Task: estimate the Meep, on r2SCAN result for the Hf-Re-Rh compound Hf2ReRh (Fm-3m, cubic).
Answer: contrast of the mask's dense lines 94.2 % and mask's difference in best focus between two pitches 6.1 nm